First-principles data

RuCoP2 (#11), neutral antisite phosphorus on the ruthenium sublattice, simulation box of 32 atoms; DFT-PBEsol; DOS within ~0.4 eV of E_F: 0.490 states/eV per atom
CuPd2Fe (#123), neutral palladium vacancy, 32-atom supercell, referenced to the pure elements; DFT (r2SCAN); E_form: 1.85 eV
Zn5Se3Te2 (R3m); r²SCAN+SOC (remark: doubtful: it includes the strain energy of another functional's geometry); E_form: -0.70 eV per atom
PdN2O6 (#14), two-dimensional (2D) nanosheet, 1 monolayer; optB88-vdW; ionization potential: 7.18 eV
Rh2Cr (#63); DFT-PBEsol; average volume per atom: 12.8 Å^3/atom
GaAgMgCa (#216), (110) facet, t_film = 9.8 Å; hybrid DFT (HSE06); E_vac − E_F: 3.15 eV
GaAgCs2Cl6 (#225), (110) facet, t_film = 7.2 Å; DFT (r2SCAN); EA: 4.23 eV
VNbSi (#62), (001) facet, t_film = 7.9 Å; hybrid DFT (HSE06) (remark: doubtful: the average over energy may be far from the value at the Fermi level itself, and can even change the other way); DOS within ~0.2 eV of E_F: 0.412 states/eV per atom
W2Nb2S7Te (#156), antimony at the tungsten position (site 2 of 2), substitution level 1/6; r²SCAN+D3(BJ)-ATM; energy of substitution: 4.25 eV
ZnPdNbTi (#99); DFT-PBEsol; E_form: -0.30 eV per atom
Cd2SSe (#6), neutral selenium vacancy (site 2 of 3), simulation box of 24 atoms; hybrid DFT (HSE06); computed maximum bandgap in the neighbourhood of the Fermi energy: 1.952 eV; computed occupied-unoccupied gap: 1.952 eV
In2Sc3Te6 (#12), (110) facet, t_film = 11.9 Å; DFT (LDA) (remark: doubtful: it includes the strain energy of another functional's geometry); surface energy γ: 0.47 J m⁻²
Al8CuRh2 (#12), (010) facet, t_film = 6.8 Å; DFT-PBEsol; computed band gap: 0.00 eV
ScCeSi (#139), (001) facet, t_film = 7.8 Å; PBEsol+SOC; E_vac − E_F: 2.36 eV
NbB2 (#164), bismuth at the niobium position, substitution level 1/18; DFT (r2SCAN); energy of substitution: 8.69 eV
Ca4Zn2Cd2AsP3 (Pm); MACE-MPA-0 (machine-learned potential); v_t (polycrystal): 2.393 km/s; Θ_D (elastic): 277.1 K